Computed values

| crystal | space group | theory | magnetic moment [Bohr magnetons per atom] |
|---|---|---|---|
| Sr3Ta2O8 | R-3m | r2SCANh | 0.00 |
| Ni3RhSi4 | Pmn2_1 | DFT-r2SCAN | 0.00 |
| InAsO3 | Pnma | PBE0 | 0.00 |
| Al6C3N2 | R-3m | DFT-HSE06 | 0.00 |
| SrIn2Se4 | Fddd | r2SCANh | 0.00 |
| HfRh3B | Pm-3m | DFT-r2SCAN | 0.00 |
| Ruddlesden-Popper Sr2MnO4 | - | DFT-r2SCAN | 0.00 |
| MgCoZn | Imma | DFT-r2SCAN | 0.00 |
| Y2Mo3Ge4 | Pnma | DFT-r2SCAN | 0.00 |
| CuCrVS4 | Imma | DFT-r2SCAN | 0.58 |
| rock-salt HfC | Fm-3m | DFT-PBEsol | 0.00 |
| Ni3O2(BO3) | Pbam | r2SCAN+U | 0.33 |
| matsubaraite (Sr4Ti5Si4O22) | C2/m | DFT-r2SCAN | 0.00 |
| AgMgGaTe3 | C222_1 | DFT-HSE06 | 0.00 |
| AgAl5Se8 | P-42m | DFT-r2SCAN | 0.00 |
| Zn4Si2O7(OH)2·H2O | Imm2 | r2SCAN+rVV10 | 0.00 |
| CrP2O7 | P21/c | r2SCAN+U | 0.20 |
| InGeTe3 | P-31m | HSE06+D3 | 0.00 |
| Ti5Ru | P4/mmm | DFT-r2SCAN | 0.00 |
| bismuth copper oxytelluride | P4/nmm | DFT-r2SCAN | 0.00 |
| YScSe3 | Pnma | r2SCAN+rVV10 | 0.00 |
| Bi2O2(SO3) | Aem2 | DFT-r2SCAN | 0.00 |
| LiMgAlF6 | P321 | r2SCAN+rVV10 | 0.00 |
| InGeO3 | P-31m | HSEsol | 0.00 |